DFT results

crystal; system; method; remark; Zr 3d5/2 core-level binding energy (CLBE, from the surface's pre-adsorption vacuum level, aligned to one measured peak) [eV]
clean GaAs(110); Zr atom (bonded to 4 N, and to As of the surface) of intact adsorbed Zr(NMe2)4, at a coverage of 0.74/nm²; PBEsol ΔSCF on r2SCAN+rVV10 geometries; "its lab check passed, but had no case like this; its calibration, in a metal, may not carry over; less sure, as electrons probably drifted into a level that the hole pulls down; less sure for a transition metal in a compound"; 185.54
pristine (-111) facet of m-ZrO2; "surface Zr atom (bonded to 6 O, and to C of the adsorbate; 1.3 Å below the adsorbate-free surface's top heavy atom; one of 3 alike) beside intact adsorbed MgCp2, at a coverage of 0.75/nm²"; PBEsol ΔSCF on r2SCAN+rVV10 geometries; "its lab check passed, but had no case like this; partly dissociated, with a bond stretched by over 18%; its calibration, in a metal, may not carry over; less sure for a transition metal in a compound"; 186.43
Si0.5Ge0.5(100) slab with one Si-bound OH and one Ge-bound H per dimer, alternating between the two sides of the row; "Zr atom (in C11H24N3Zr; bonded to 3 N and 5 C, and to O of the surface) of reacted ZrCp(NMe2)3 (turned into C11H24N3Zr (with H from the slab, on O)), at a coverage of 0.82/nm²"; HSE06 ΔSCF on r2SCAN+rVV10 geometries; "its lab check passed, but had no case like this; one random arrangement of the alloy; its calibration, in a metal, may not carry over; other products may be lower; less sure, as electrons probably drifted into a level that the hole pulls down; less sure for a transition metal in a compound"; 185.14
(2×1)-reconstructed Si(100) surface with each dimer atom capped by one F; Zr atom (bonded to 4 Cl, and to 2 F of the surface) of intact adsorbed ZrCl4, at a coverage of 0.85/nm²; r2SCAN ΔSCF on r2SCAN+rVV10 geometries; "its lab check passed, but had no case like this; its calibration, in a metal, may not carry over; at best metastable, as a reacted form is lower; less sure, as electrons probably drifted into a level that the hole pulls down; less sure for a transition metal in a compound"; 188.37
β-Si3N4(0001) with 6.0 OH and 6.0 NH per nm²; Zr atom (bonded to 4 Cl, and to O of the surface) of intact adsorbed ZrCl4, coverage 0.67 per nm²; PBEsol ΔSCF on r2SCAN+rVV10 geometries; "its lab check passed, but had no case like this; the surface is metastable, as it has a lower form; its calibration, in a metal, may not carry over; a bond of the surface opens; less sure for a transition metal in a compound"; 187.65